Computed values

- zinc-blende GeC (space group F-43m): WC+SOC m_h* (harmonic average over directions) 0.338 m_e
- trigonal NaAgCdSeS (space group P3m1), superlattice period 3 + 3: r²SCAN (remark: doubtful: the gap is so narrow that the bands may be crossed or inverted) computed band gap 0.1 eV
- trigonal ordered IrSn0.5Ge0.5 (space group P-3m1), superlattice period 2 + 2: PET-OMat-S (machine-learned potential) G_H 55.71 GPa, Hill Young's modulus E_H 150.1 GPa, Hill-averaged Poisson ratio 0.347, polycrystalline longitudinal elastic wave velocity v_l 4.268 km s⁻¹, polycrystalline transverse sound velocity 2.066 km s⁻¹, Debye temperature (elastic) 262.3 K
- MgSnO3 (space group Cmcm): G0W0+BSE optical reflectance for 589 nm light 10.79 %, n(589 nm) 1.979
- rhombohedral CoPdMnNi (space group R-3m), superlattice period 2 + 2: r²SCAN (remark: doubtful) formation energy per atom 0.0 eV per atom
- orthorhombic Ca2Pd2Ga (space group Fdd2): PBEsol formation energy per atom -0.7 eV per atom
- Pt2Mo-type MoNi2: r2SCAN+rVV10 computed band gap 0.0 eV
- LaYN2 (space group P4/mmm), 3 + 3 superlattice: PBEsol V/N 16 Å^3/atom